First-principles data

tetragonal Ta4Ru2NiAl9 in P4mm, tetragonal by PET-OMat-S (machine-learned potential) (remark: without LO-TO splitting) -> highest optical phonon frequency at Γ 372 cm^-1
CF3I in Cmce, at 1 GPa by rVV10 -> average volume per atom 18.2 Å^3/atom